DFT results

## AlGaO3 (#160), -1.6% equibiaxial strain in (11-20)
DFT (PBE) results
orientationally averaged effective hole mass (harmonic average): 0.822 mₑ
strain energy per atom: 5.171 meV per atom
average in-plane stress (tensile positive): -5.270 GPa